DFT results

We ran r2SCAN+rVV10 on triclinic Mo2NaO4 (P-1) and found that its V/N is 12 Å^3/atom.
We ran DFT (r2SCAN) on Cs2SiSe4 (C2/m) and found that its crystal density is 3.96 g/cm³, its decomposition energy ΔEd (compound minus competing phases) is -24 meV atom⁻¹ and its cohesive energy is 3.35 eV/atom.
We ran DFT (r2SCAN) on cubic Ru2SbV (Fm-3m) and found that its V/N is 15 Å^3/atom.
We ran DFT (r2SCAN) on tetragonal Ga3Ru (P42/mnm) and found that its theoretical bandgap is 0.6 eV.